DFT results

crystal  system  theory  remark  result
clean copper (111) surface  reaction Ru(EtCp)2 → C14H17Ru* + H* (by C-H scission; Ru(EtCp)2 = bis(ethylcyclopentadienyl)ruthenium) at a full inhibitor layer of 1-octanethiol (bound by OctSH → C8H17S* + ½ H2; 6.1 per nm²), 1.48 nm² slab cell, gas phase at 10 Pa  transition-state theory on rev-vdW-DF2//r2SCAN+rVV10  not checked against measurements; a structure isn't fully relaxed; a surface atom is drawn up, over an unknown barrier; from a constrained structure, not a true saddle; with estimated vibrations  log10 of the first-order rate constant for reaction of the adsorbed species, in s⁻¹, at 250 °C -76.9
amorphous Si3N4 with 4.3 NH2 and 4.3 NH per nm²  reaction RuO4 → RuO4* (in which the surface's Si-N bond parts) at a full inhibitor layer of butylamine (bound by BuNH2 → C4H11N*; 1.7 per nm²), less one molecule per cell,, 1.16 nm² cell, gas at 10 Pa  transition-state theory on rev-vdW-DF2//r2SCAN+rVV10  not checked against measurements; a lower path may exist; from a constrained structure, not a true saddle; its edge-sharing tetrahedra may be unusually reactive; one patch of a glass that a learned potential made; the adsorbed precursor is ionized, so this holds only at about one per cell; the slab has a lower form; with estimated vibrations  log10 of the first-order rate constant for reaction of the adsorbed species, in s⁻¹, at 250 °C -12.1
OH-terminated amorphous Al2O3 (7.2 OH nm⁻²)  reaction O-H* + MoO2Cl2 → O-MoO2Cl* + HCl at a full inhibitor layer of phenol (bound by phenol + OH* → C6H5O* + H2O; 3.6 per nm²), 1.11 nm² slab cell, gas phase at 10 Pa  transition-state theory on optB88-vdW//r2SCAN+rVV10  not checked against measurements; an unconfirmed saddle; one patch of a glass that a learned potential made; the slab has a lower form; with estimated vibrations  log10 of the first-order rate constant for reaction of the adsorbed species, in s⁻¹, at 400 °C 5.1
OH-terminated amorphous TiO2 (4.1 OH nm⁻²)  reaction O-[C5H13O2Si]* + HfCl4 → O-HfCl3* + [C5H13O2Si]Cl* at a full inhibitor layer of trimethoxy(propyl)silane (bound by Si(nPr)(OMe)3 + H* → SiC5H13O2* + CH4O; 2.0 per nm²), 1.46 nm² slab cell, gas phase at 10 Pa  transition-state theory on rev-vdW-DF2//r2SCAN+rVV10  not checked against measurements; from a constrained structure, not a true saddle; one patch of a glass that a learned potential made; the top may be a constrained point on the way into the layer; with estimated vibrations  log10 of the first-order rate constant for reaction of the adsorbed species, in s⁻¹, at 250 °C 5.4
amorphous HfO2 with 6.7 OH per nm²  reaction [C4H9S]* + Hf(NMe2)4 → NMe2* + [C4H9S]Hf(NMe2)3 (Hf(NMe2)4 = tetrakis(dimethylamido)hafnium) at a full inhibitor layer of butanethiol (bound by BuSH + OH* → C4H9S* + H2O; 3.3 per nm²), less one molecule per cell,, 1.19 nm² cell, gas at 10 Pa  transition-state theory on HSE06-D3(BJ)//r2SCAN+rVV10  not checked against measurements; from a constrained structure, not a true saddle; one patch of a glass that a learned potential made; the products lie above the transition state; the top may be a constrained point on the way into the layer; with estimated vibrations  log10 of the first-order rate constant for reaction of the adsorbed species, in s⁻¹, at 250 °C 9.9
amorphous SiO2 with 4.1 OH per nm²  reaction O-H* + Hf(NMe2)4 → O-Hf(NMe2)3* + HNMe2 (Hf(NMe2)4 = tetrakis(dimethylamido)hafnium) at a full inhibitor layer of butyltrihydroxysilane (bound by Si(nBu)(OH)3 + H* → SiC4H11O2* + H2O; 2.8 per nm²), 1.45 nm² cell, gas at 10 Pa  transition-state theory on optB88-vdW//r2SCAN+rVV10  not checked against measurements; an unconfirmed saddle; one patch of a glass that a learned potential made; the slab has a lower form; with estimated vibrations  log10 of the first-order rate constant for reaction of the adsorbed species, in s⁻¹, at 250 °C 3.5
clean ruthenium (0001) surface  reaction HfCp(NMe2)3 → Hf(C5H5)(NMe2)2* + NMe2* (HfCp(NMe2)3 = (cyclopentadienyl)tris(dimethylamido)hafnium) at a full inhibitor layer of isopropanol (bound by iPrOH → C3H7O* + ½ H2; 3.8 per nm²), 1.57 nm² slab cell, gas phase at 10 Pa  transition-state theory on optB88-vdW//r2SCAN+rVV10  not checked against measurements; from a constrained structure, not a true saddle; the inhibitors move aside, over an unknown barrier; with estimated vibrations  log10 of the first-order rate constant for reaction of the adsorbed species, in s⁻¹, at 250 °C -17.0
clean molybdenum (110) surface  reaction MoCp2H2 → C10H11Mo* + H* (by C-H scission; MoCp2H2 = bis(cyclopentadienyl)dihydridomolybdenum) at a full inhibitor layer of butanethiol (bound by BuSH → C4H9S* + ½ H2; 5.9 per nm²), 1.54 nm² slab cell, gas phase at 10 Pa  transition-state theory on rev-vdW-DF2//r2SCAN+rVV10  not checked against measurements; a structure isn't fully relaxed; from a constrained structure, not a true saddle; the inhibitors move aside, over an unknown barrier; with estimated vibrations  log10 of the first-order rate constant for reaction of the adsorbed species, in s⁻¹, at 250 °C -35.4
OH-terminated amorphous Ta2O5 (4.7 OH nm⁻²)  reaction O-H* + Ru(C6H6)(chd) → O-Ru(chd)(C6H6·H)* (Ru(C6H6)(chd) = (benzene)(1,3-cyclohexadiene)ruthenium), 1.27 nm² slab cell, gas phase at 10 Pa  transition-state theory on ωB97M-V//r2SCAN+rVV10  r2SCAN+rVV10 missed its lab check on sticking probabilities; a lower path may exist; one patch of a glass that a learned potential made; the slab has a lower form; with estimated vibrations  log10 of the first-order rate constant for reaction of the adsorbed species, in s⁻¹, at 250 °C -3.2
bare TiN(100)  reaction [CHO2]* + MoO2Cl2 → Cl* + [CHO2]MoO2Cl* at a full inhibitor layer of HCOOH (bound by HCOOH → CHO2* + ½ H2; 5.6 per nm²), less one molecule per cell,, 1.78 nm² cell, gas at 10 Pa  transition-state theory on optB88-vdW//r2SCAN+rVV10  not checked against measurements; with estimated vibrations  log10 of the first-order rate constant for reaction of the adsorbed species, in s⁻¹, at 400 °C 5.6
Cu2O(100) with 5.6 bridging OH per 100 Å² (model for the native oxide on copper)  reaction AcOH → OAc* + H* (by O-H scission; AcOH = acetic acid), 1.43 nm² slab cell, gas phase at 10 Pa  transition-state theory on HSE06-D3(BJ)//r2SCAN+rVV10  r2SCAN+rVV10 missed its lab check on sticking probabilities; with estimated vibrations  log10 of the first-order rate constant for reaction of the adsorbed species, in s⁻¹, at 250 °C 8.2
bare W(110)  reaction MoOCl4 → MoOCl3* + Cl* at a full inhibitor layer of trimethoxy(propyl)silane (bound by Si(nPr)(OMe)3 → SiC5H13O2* + CH2O* + ½ H2; 2.0 per nm²), less one molecule per cell,, 1.48 nm² cell, gas at 10 Pa  transition-state theory on rev-vdW-DF2//r2SCAN+rVV10  not checked against measurements; an unconfirmed saddle; other bonds change too; the reference layer relaxed to a lower form; with estimated vibrations  log10 of the first-order rate constant for reaction of the adsorbed species, in s⁻¹, at 400 °C 11.9